rutile GeO2 (P42/mnm), Zn on Ge's site, charge -1, spin 1/2, about D2h symmetry, nucleus: O with 3 Ge at 1.87 to 1.91 Å, 4.43 Å from the atom with the most spin, mean of 8 alike by r2SCAN on HSE06 geometries => ¹⁷O CQ 7.63 MHz, spin density integrated over the atom's Voronoi cell 0.017 electrons
aqueous-phase reaction between Br2 and AlCl2(NH2)(H2O) forming NH2Br and AlBrCl2(H2O), 1 M undissociated species in pure water, implicit solvent only by r2SCAN-D4/SMD//B3LYP-D4 (remark: checked against only a few measurements) => reaction Gibbs energy ΔrG at 25 °C 55.3 kJ/mol
SiHCl3(ads) → SiHCl2(ads) + Cl(ads) on Si-terminated CoSi2(111), iPr-amd-precovered at 1.3 nm⁻², 1.49 nm² cell, iPr-amd: N,N'-diisopropylacetamidinate by optB88-vdW//rev-vdW-DF2 (remark: the same calculation in rev-vdW-DF2 missed its lab check on clean surfaces' barriers) => reaction barrier measured from the adsorbed reactant 1.02 eV, reverse activation barrier from the separately adsorbed products 1.91 eV, apparent activation barrier, referenced to the gas-phase reactant 0.44 eV
monoclinic HfO2, pair made of titanium substituting for hafnium and interstitial hydrogen (Ti_Hf–H_i), M_tot = 1 μ_B at q = -2, M_tot = 2 μ_B at q = -3 by HISS (remark: the pair isn't bound at some charges; the host also self-traps holes; such values missed their lab check) => emission FWHM at 0 K for hole capture in charge state -3 0.59 eV
amorphous Ga-Zn oxide (Ga:Zn = 1:5), H atom (of a hydroxyl; nearest O at 0.994 and 1.78 Å; its O has Zn at 1.98 Å (which has 4 O), Zn at 2.12 Å (4 O), Zn at 2.25 Å (3 O)) at interstitial H (charge -1; as a hydroxyl; nearest metals Zn at 2.5 Å, Zn at 2.5 Å, Zn at 2.8 Å, Zn at 2.9 Å and Ga at 3.0 Å) by LAK on r2SCAN geometries (remark: such values missed their lab check, which had only other elements; a learned potential made the glass; metals trap two of the electrons, and in HSE06 such forms are almost never as stable as charge +1; includes a lasting rearrangement of the glass) => ²H quadrupolar coupling constant (C_Q) 0.211 MHz, EFG asymmetry parameter η 0.02
Ga7AlAs8 (F-43m), nickel substituting for aluminum (Ni_Al), ordered alloy by DFT (r2SCAN) => nearest-neighbour Ni–As distance, charge state 0 2.34 Å, off-center displacement of Ni (charge state 0) 0.05 Å, nearest-neighbour Ni–As distance, charge state -1 2.33 Å, off-center displacement of Ni (charge state -1) 0.07 Å, nearest-neighbour Ni–As distance, charge state -2 2.29 Å, off-center displacement of Ni (charge state -2) 0.07 Å
rutile SnO2, pair made of aluminum substituting for tin and nitrogen substituting for oxygen (Al_Sn–N_O), charge -1, spin 1/2, about C2v symmetry, nucleus: O with 3 Sn at 2.05 to 2.07 Å, 3.22 Å from the atom with the most spin, mean of 2 alike by hybrid DFT (HSE06) => isotropic part of the ¹⁷O hyperfine tensor 2.62 MHz, A_dip(¹⁷O) (A∥ = A_iso + 2A_dip) 0.32 MHz, ¹⁷O CQ 6.34 MHz, EFG asymmetry parameter η 0.22, spin density integrated over the atom's Voronoi cell -0.003 electrons, net p-electron spin within the atom's projector augmented-wave sphere -0.002 electrons
TiTaN2 (I41/amd), Cr on Ti's site, an ordered alloy by DFT (r2SCAN) (remark: not checked against measurements) => dissolution energy of Cr with elemental bulk Cr and Ti as reference states 2.40 eV
a single Os adatom on Rh(110) by transition-state theory on PBEsol (remark: the same calculation in r2SCAN+rVV10 missed its lab check on barriers; functionals disagree on its spin) => per-path rate constant for hopping in the lowest-barrier direction at 25 °C 2.8 s⁻¹, per-path rate constant for hopping in the lowest-barrier direction at 100 °C 640 s⁻¹, per-path rate constant for hopping in the lowest-barrier direction at 250 °C 310000 s⁻¹, per-path rate constant for hopping in the lowest-barrier direction at 400 °C 9.7e+06 s⁻¹
a 6-atom Ni cluster on Pt(111), lowest flat-lying form by r2SCAN+rVV10 => shortest Ni-Ni bond length in the cluster 2.45 Å, d_min(Pt_surf) 2.44 Å, cluster net charge from Bader analysis 1.80 e, sum of the Hirshfeld spin moments of the cluster atoms 6.6 μB, E_adh (vs. isolated cluster at its as-adsorbed geometry, positive if bound) 14.96 eV
exchange reaction NbBr5(g) + SiH2Cl2(g) → NbHBr4(g) + SiHBrCl2(g) by transition-state theory with Eckart tunneling on PW6B95-D3(BJ)//ωB97X-D3(BJ) (remark: not checked against measurements) => log10 of the high-pressure-limit rate constant (cm³ molecule⁻¹ s⁻¹) at 100 °C -23.0, log10 of the high-pressure-limit rate constant (cm³ molecule⁻¹ s⁻¹) at 200 °C -21.4, log10 of the high-pressure-limit rate constant (cm³ molecule⁻¹ s⁻¹) at 300 °C -20.4, log10 of the high-pressure-limit rate constant (cm³ molecule⁻¹ s⁻¹) at 400 °C -19.6
(001)Si/Si4O5N2 structure, N atom (bonded to 3 Si at 1.69 to 1.75 Å; 4.0 Å from the defect's centre; 0.4 Å into the amorphous Si4O5N2 from the interface) at a regular Si-Si bond with added 2 H (charge 0; 1.0 Å into the Si from the interface) in a stack by HSE06 ΔSCF (remark: atoms' shifts narrowly missed their lab check; one small model of the interface; a bond of the stack has broken) => nitrogen 1s binding energy minus its average over the interior of the amorphous Si4O5N2 lacking the defect -0.89 eV
the reaction CH3CH2OH* → CH2CH2OH* + H* on Ru(0001) precovered with 2.9 PF3 per nm², 1.02 nm² cell by optB88-vdW//rev-vdW-DF2 (remark: the same calculation in rev-vdW-DF2 missed its lab check on clean surfaces' barriers; any barrier to entering the layer is left out) => apparent activation barrier, referenced to the gas-phase reactant -0.39 eV
gaseous Hf(OMe)4(py)⁺, doublet, cation of: tetramethoxo(pyridine)hafnium by ωB97X-D3(BJ) => minimum center–ligand bond length r(Hf–O) 1.915 Å, max. central atom-ligand distance d(Hf-O) 2.292 Å, interatomic distance d(Hf-N) 2.293 Å, smallest ∠(N–Hf–O) 92 degrees, largest N–Hf–O bond angle 175 degrees, minimum O-Hf-O angle 83 degrees
4H-SiC, pair made of oxygen substituting for carbon and scandium substituting for silicon (O_C–Sc_Si), on a hexagonal C lattice site and a quasi-cubic Si lattice site, total spin moment 1 μB in the 0 charge state and 0 μB in the -1 charge state by hybrid DFT (HSE06) => charge-state transition level (0/-) referenced to the VBM 2.61 eV, charge-state transition level (0/-) under the CBM 0.53 eV
W self-diffusion along the Σ9 (221)[1-10] symmetric tilt grain boundary in bcc W by RPBE (remark: the same calculation in r2SCAN missed its lab check; may depend on the cell's width) => self-interstitial formation energy in W 0.74 eV
Si (Fd-3m), interstitial Ca at the perfect 60° dislocation, Burgers vector 1/2⟨110⟩, line along ⟨110⟩, glide plane (111), core structure: glide set, with a 5/7 ring and its core atoms paired along the line, one defect per 15.4 Å of line by HSE06 on r2SCAN geometries (remark: not checked against measurements) => most stable charge state at the dislocation core with the Fermi level at mid-gap 2 e, stable q (bulk site, EF − EV = Eg/2) 2 e, ε(+2/+1) − E_VBM in the bulk 0.92 eV
MgZnSe2 (P-4m2), germanium substituting for magnesium (Ge_Mg), ordered alloy by r2SCAN+rVV10 with HSE06 band edges => zero-phonon line for hole capture in charge state 0 1.57 eV, lattice reorganization energy λ (h⁺ capture, initial q = 0) 0.40 eV, mean phonon energy Eph for capture of a hole by the 0 charge state 22 meV, Huang–Rhys factor (lower bound) for hole capture in the 0 charge state 17.9, classical hole capture barrier from the configuration coordinate diagram (initial charge 0) 0.87 eV, emission FWHM at 300 K for hole capture in charge state 0 0.35 eV
bare Ir(111) surface, band of the Ir-F stretch of F bonded to Ir (one mode per cell) at the reacting site before the step F* + H* → HF (earlier: HF dissociates at a bond to H), supercell cross-section 1.0 nm² by rev-vdW-DF2 => average length of the bonds undergoing the stretching vibration 1.968 Å
Al(N(CH3)2)2Cl* on Al-terminated NiAl(100) by RPBE//rev-vdW-DF2 (remark: the same calculation in rev-vdW-DF2 missed its lab check) => adsorption energy (negative values indicate binding) -1.98 eV, formation energy with Al(s), CH4(g), NH3(g), HCl(g) and H2(g) as reference species 1.22 eV
amorphous oxide of In and Zn in the atomic ratio 1:3, O atom (bonded to 1 In and 3 Zn; 3.14 Å from the defect) at an O vacancy with one H 2.4 Å away (charge -1; as H on metal; the missing O was bonded to 1 In and 3 Zn; the metals nearest to the vacant site are In at 1.7 Å, Zn at 1.8 Å, Zn at 2.0 Å, Zn at 2.3 Å and In at 3.3 Å) by DFT (r2SCAN) (remark: not checked against measurements; a learned potential made the glass; it may ionize in a larger cell; metals trap two of the electrons, and in HSE06 such forms are almost never as stable as charge +1; without the cell's charged background, about 0.2 eV higher per unit of positive charge; with the core hole its sign may differ) => initial-state oxygen 1s core-electron binding energy minus its mean value in the film without defects 0.35 eV, initial-state oxygen 1s core-electron binding energy minus that of the same atom without the defect -0.08 eV
In-doped Σ13 (510)[001] symmetric tilt grain boundary in bcc Mo, solute coverage of one atom per 0.76 nm² by DFT (r2SCAN) (remark: only its sign was checked against measurements) => solute-induced change in the work of separation per solute atom in the Rice-Wang model, lowest-energy site on either fracture surface (negative = embrittling) -1.55 eV, change in work of separation per unit area (solute at its most stable site on either fracture surface) -0.33 J/m^2
α-cristobalite SiO2(101) surface with 4.9 single silanol groups per nm², band of the rock of CH3 bonded to Si (mixed with the antisymmetric Si-C stretch of CH3 bonded to Si; the 2nd highest in wavenumber of 3 such; 2 modes per cell) at the reacting site before the step O-SiMe3* + HfCl4 → O-HfCl3* + SiMe3Cl (earlier: SiMe3(NMe2) binds at O-H and loses NMe2 as HNMe2), supercell cross-section 1.6 nm² by DFT (PBEsol) (remark: such values missed their lab check in r2SCAN+rVV10) => intensity-weighted centroid of the harmonic frequencies 740 cm⁻¹
zinc-blende InP (F-43m), interstitial H, charge 0, spin 1/2, about C3v symmetry, nucleus: P with 4 In at 2.55 to 2.56 Å, 6.49 Å from the atom with the most spin, mean of 3 alike by PBEsol on HSE06 geometries (remark: this charge is never the stable one; the isotropic part lacks core polarization; in a test radical the isotropic part was over 25% off the all-electron value) => ³¹P Fermi contact hyperfine constant 53.9 MHz, ³¹P anisotropic hyperfine coupling constant b (A∥ = a + 2b) 5.41 MHz
Ge(100)-(2×1) with 0.5 ML SH and 0.5 ML H (one of each on every dimer, SH all on one side of the row), gain peak (mostly the antisymmetric C-H stretch of CH3 bonded to Si) in the infrared difference spectrum (after less before, reacting groups only, field normal to the surface, 20 cm-1 line width) of the step S-H* + SiMe3(NMe2) → S-SiMe3* + HNMe2, supercell cross-section 1.3 nm² by r2SCAN+rVV10 (remark: not checked against measurements; the product may have lower forms) => integrated absorption intensity A gained per cell, as for one IR line of equal height 11 km/mol
the reactant complex of the gas-phase ligand exchange Al(C2H5)(CH3)2 + Zn(C2H5)2 → Al(C2H5)2(CH3) + Zn(C2H5)(CH3), singlet by r2SCAN-D4//ωB97X-D3(BJ) (remark: not checked against measurements) => relative enthalpy at 298 K (vs. separated reactants) -48.8 kJ/mol
bare GaN(10-10), Ge atom (in GeH3; bonded to 3 H, and to N of the surface) of reacted GeH4 (split into GeH3 (on N) and H (on Ga)), coverage 1.01 per nm² by PBEsol ΔSCF on r2SCAN+rVV10 geometries (remark: its lab check passed, but had no case like this; a 3p hole stands in for the 3d one; other products may be lower) => Ge 3d5/2 binding energy (referenced to the vacuum level of the adsorbate-free surface, calibrated to one measured line) 35.98 eV
rutile TiO2 (P42/mnm), nickel substituting for titanium (Ni_Ti), charge +2, spin 1, about Cs symmetry, nucleus: Ti with 6 O at 1.81 to 2.20 Å, 2.2 Å from the atom with the most spin by r2SCAN on HSE06 geometries (remark: a lower, rearranged state exists; the ground state is unsure) => spin density integrated over the atom's Voronoi cell -0.032 electrons
Ga2O3 with an amorphous structure, O atom (bonded to 3 Ga; 2.43 Å from the defect) at interstitial H (charge +1; as a hydroxyl; nearest metals Ga at 2.4 Å, Ga at 2.4 Å, Ga at 2.5 Å, Ga at 2.5 Å and Ga at 2.6 Å) by DFT (r2SCAN) (remark: such values missed their lab check; a learned potential made the glass) => ¹⁷O C_Q 5.92 MHz, EFG asymmetry parameter η 0.65
H2O adsorbed on (110)-oriented, Al/Rh-terminated RhAl after prior adsorption of 6.9 Al(CH3) per nm², cell cross-section 1.01 nm^2 by r2SCAN+rVV10//rev-vdW-DF2 (remark: the same calculation in rev-vdW-DF2 missed its lab check on clean surfaces; it binds differently on the clean surface) => adsorption energy difference from the bare surface (positive if weaker) 0.42 eV
ZrSi2 (Cmcm), free-standing wire, 1.32 nm across and running along [001],, 30 atoms per unit cell, composition Zr10Si20, T = 300 K, transport along the wire axis by DFT (r2SCAN) (remark: not checked against measurements) => ballistic quantum conductance at ΔEF = -0.2 eV 4.69 G₀, ballistic quantum conductance at ΔEF = -0.1 eV 3.95 G₀, ballistic quantum conductance at ΔEF = +0.1 eV 5.63 G₀, ballistic quantum conductance at ΔEF = +0.2 eV 7.44 G₀
zeta-Nb2O5, interstitial nickel (Ni_i) by DD-RSH-CAM (remark: a lower state may be missing; less sure for a partly filled d or f shell; a charge may not be stable; this method missed its lab check) => charge-state transition level (2+/+) referenced to the VBM 4.33 eV, charge-state transition level (2+/+) under the CBM 0.48 eV, charge-state transition level (+/0) referenced to the VBM 4.51 eV, charge-state transition level (+/0) under the CBM 0.30 eV